DFT results

We ran rev-vdW-DF2 on AlH(EtCp) adsorbed on Al/Ni-terminated NiAl(110) (remark: some starts fell apart, so it may be short-lived) and found that its shortest adsorbate-to-substrate Al–Ni bond distance is 2.44 angstrom, its nearest-neighbor distance from adsorbate Al to surface Al is 2.68 angstrom, its shortest adsorbate-to-substrate H–Al bond distance is 1.71 angstrom, its r_max(C–C), adsorbate-internal bonds is 1.53 angstrom, its max. Al-C bond length (adsorbate) is 2.45 angstrom and its Al–H bond length in the adsorbate is 1.85 angstrom.